Simulation summary

unsupported 8-cation-layer (011) slab cleaved from ferroelectric o-ZrO$_2$ (Pca21), bulk P along [001], NH$_3$ surface density of 1 per 38 Å² on each of the two faces by r2SCAN+rVV10 (remark: not checked against measurements; it may have no barrier to the lower form; sensitive to the arrangement of H; only metastable) → vacuum level difference between the polar faces (positive minus negative) -1.94 eV